GaIr2FeMn6 (#109)
functional: r2SCAN
formation energy from the elements: -0.29 eV per atom

BeGd2O4 (#14)
functional: r2SCAN
formation energy from the elements: -3.46 eV per atom

MnPCl8 (#86)
functional: PBE
formation energy from the elements: -0.79 eV per atom

CdI3Br (Fddd)
functional: PBE
formation energy from the elements: -0.44 eV per atom

RhGdNaH6 (#216)
functional: r2SCAN
formation energy from the elements: -0.51 eV per atom

CuB5S4 (#82)
functional: r2SCAN
formation energy from the elements: -0.18 eV per atom

Mn2Rb3Br7 (#139)
functional: r²SCAN+U+rVV10
formation energy from the elements: -1.64 eV per atom

CmFe4P12 (Im-3)
functional: r2SCAN
formation energy from the elements: -0.54 eV per atom

RbSbSe2 (R-3m)
functional: r2SCAN
formation energy from the elements: -0.76 eV per atom

beryllium dihydride (#119)
functional: r2SCAN
formation energy from the elements: -0.08 eV per atom
experimental value: BeH2 (phase not stated): formation enthalpy -4.6 kcal/mol (298.15 K)

MnSc2 (#140)
functional: PBE
formation energy from the elements: 0.05 eV per atom

In2CuPtMg2 (#43)
functional: PBE
formation energy from the elements: -0.33 eV per atom